Simulation summary

- InGaZnO₄ in the amorphous phase, In atom (bonded to 5 O and 1 H; to 6 O without the defect; 1.92 Å from the defect) at an O vacancy holding one H (charge +1; as H on metal; the missing O was bonded to 1 In, 1 Ga and 2 Zn; nearest metals Zn at 2.1 Å, Ga at 2.1 Å, In at 2.1 Å, Zn at 2.3 Å and Zn at 3.3 Å): r2SCAN (remark: not checked against measurements; a learned potential made the glass; without the cell's charged background, about 0.2 eV higher per unit of positive charge; with the core hole its sign may differ) In 1s XPS binding energy shift (initial-state approximation) referenced to the mean of all In sites in the defect-free film -0.08 eV, initial-state In 1s core-level binding energy shift relative to the same atom in the defect-free structure 0.22 eV